## AgCu<sub>2</sub>GaSc<sub>4</sub>(10-10) surface (R-3m), 6.7 Å thick film
r2SCAN meta-GGA results
electron work function: 3.36 eV

## In<sub>5</sub>Mg<sub>4</sub>Zn(101) surface (P4/mmm), 9.4 Å thick film
r2SCAN meta-GGA results
electron work function: 3.91 eV

## C<sub>2</sub>TaZr(100) surface (P4/nmm), 9.6 Å thick film
MS1 results
electron work function: 3.36 eV

## Ir<sub>2</sub>Y<sub>5</sub>(001) surface (C2/c), 3.5 Å thick film
HSE06 hybrid DFT results
electron work function: 2.64 eV

## BaPdCuGa (R3m), (11-20) surface, 6.6 Å film
WC results
electron work function: 2.90 eV

## Ag<sub>5</sub>Pt<sub>2</sub>(100) surface (C2/m), 8.9 Å thick film
GGA-PBEsol results
electron work function: 5.07 eV

## Al<sub>2</sub>Sr(11-20) surface (P6/mmm), 6.9 Å thick film
DFT-LDA results
electron work function: 3.69 eV

## Zr3AlN (Cmcm), (110) surface, 9.6 Å film
r2SCAN meta-GGA results
electron work function: 3.27 eV

## Cu<sub>5</sub>Sc<sub>4</sub>Zr(110) surface (P4/mmm), 9.0 Å thick film
GGA-PBEsol results
electron work function: 3.61 eV

## Ti3Mo2Co (P4/mmm), (101) surface, 11.6 Å film
r2SCAN meta-GGA results
electron work function: 3.62 eV

## Al<sub>6</sub>Cu<sub>2</sub>NiPt(010) surface (Cm), 6.2 Å thick film
r2SCAN meta-GGA results
electron work function: 4.74 eV

## C<sub>3</sub>Nb<sub>2</sub>Ta(100) surface (P4/nmm), 6.3 Å thick film
GGA-PBEsol results
electron work function: 4.11 eV

## Nb<sub>2</sub>Ta<sub>5</sub>(101) surface (I4/mmm), 9.7 Å thick film
r²SCAN+SOC results
electron work function: 3.71 eV

## C<sub>3</sub>NTi<sub>3</sub>V(11-20) surface (R3m), 7.5 Å thick film
DFT-LDA results
electron work function: 4.13 eV

## Al<sub>4</sub>PtRu<sub>3</sub>(11-20) surface (R-3m), 8.4 Å thick film
r²SCAN+SOC results
electron work function: 4.76 eV

## MoO<sub>8</sub>VW<sub>2</sub>, thin film exposing the (010) face, film thickness ~10 Å, plane indexed on the ordered lattice, S replacing the outermost O atoms
r2SCAN meta-GGA results
remark: doubtful
electron work function: 5.08 eV